DFT results

| Compound | Symmetry | Theory | ML-potential energy of formation for structures optimised with the same potential [eV per atom] | ΔE_MLIP vs. competing phases (all phases MLIP-relaxed) [meV/atom] |
|---|---|---|---|---|
| Mo7Si5 | No. 1 | the learned potential PET-MAD, at its own relaxed structure and not DFT's | -0.264 | 146 |